Simulation summary

Crystal, Case, Functional, Remark, Result
SiHCl3 adsorbed on Co/Si-terminated CoSi(100) precovered with 0.6 iPr-dad per nm², "1.56 nm² cell, iPr-dad: 1,4-diisopropyl-1,4-diazabutadiene", rev-vdW-DF2, -, net Bader charge on the adsorbate -0.38 e; work function change on adsorption 0.44 eV; highest harmonic wavenumber of the adsorbate 1876 cm-1
amorphous In-Ga-Zn-O (In:Ga:Zn = 4:1:1), "In atom (with a share of the trapped electrons; neighbours O at 2.06, 2.18 and 2.20 Å; nearest metal In at 2.79 Å; 2.01 Å from the defect) at an O vacancy (charge 0; the missing O was bonded to 4 In; nearest metals In at 2.0 Å, In at 2.1 Å, In at 2.5 Å, In at 2.7 Å and Ga at 3.4 Å)", r2SCAN meta-GGA, a learned potential made the glass, gain of s electrons in the atom's sphere (relative to the same atom without the defect) 0.17
cubic AlSb, N(Sb), DD-RSH-CAM, "unreliable, as a larger cell changes the relaxation energy greatly", relaxation energy (hole capture at charge -1) 0.07 eV
α-quartz SiO2(10-10) with 7.6 × 10¹⁴ vicinal silanols cm⁻², "etch step (*O)3Si(OH) + HF(g) → (*O)2SiF(OH) + *OH (HF breaking the Si-O back bond), 1.31 nm² cell", r2SCAN+rVV10, -, zero-point correction to the activation barrier (from the adsorbed state) -0.03 eV; zero-point correction to the transition-state energy (relative to the separated reactants) 0.06 eV; zero-point correction to the adsorption energy before reaction 0.08 eV; zero-point correction to the reaction energy (from the separated reactants to the product) 0.11 eV
the reaction NH2* → NH* + H* on Ru(10-15) precovered with 8.9 NH per nm², 1.35 nm² cell, rev-vdW-DF2, this method missed its lab check on clean surfaces' barriers, "activation barrier from the adsorbed reactant 1.57 eV; energy of the transition state less that on the clean surface, both relative to the gas 1.00 eV"
B3-type ZnO with cation-site occupancies of 25% Li and 25% In, "stress-free, one quasi-random Zn24Li12In12O48 cell", r2SCAN+rVV10, not checked against measurements, energy relative to the wurtzite phase 40.9 meV per formula unit
the gas-phase abstraction Pt(MeCp)(CH3)3 + CF3 → Pt(MeCp)(CH2)(CH3)2 + CHF3, -, transition-state theory with Eckart tunneling on PBE0-D3(BJ)//ωB97X-D3(BJ), not checked against measurements, "log10 of the rate constant in cm³ molecule⁻¹ s⁻¹ (100 °C, high-pressure limit) -16.0; log10 of the rate constant in cm³ molecule⁻¹ s⁻¹ (200 °C, high-pressure limit) -15.8; log10 of the rate constant in cm³ molecule⁻¹ s⁻¹ (300 °C, high-pressure limit) -15.6; log10 of the rate constant in cm³ molecule⁻¹ s⁻¹ (400 °C, high-pressure limit) -15.4"
"Ir(111), with a quarter layer of O in fcc hollows (2×2)", "band of the bend of CH bonded to two C and Ru (mixed with the C-C stretch of CH bonded to two C and Ru; the highest in wavenumber of 7 such; 3 modes per cell) at the reacting site after the step RuCp2 → C10H9Ru* + H* (RuCp2 dissociates at a C-H bond of a ring), 1.0 nm² cell", rev-vdW-DF2, such values missed their lab check in r2SCAN+rVV10; the product may have lower forms, harmonic wavenumber (intensity-weighted mean) 1389 cm-1